GGA-PBEsol run on MnCo3B4 [Pm, no. 6] finished: density of states within about 0.4 eV of the Fermi energy = 0.637 states/eV per atom, spin polarization near the Fermi level = -32.94 %, largest atomic spin magnetic moment = 1.196 μB, E_mix (ref. CoB and MnB, both Pnma) = 44.99 meV per atom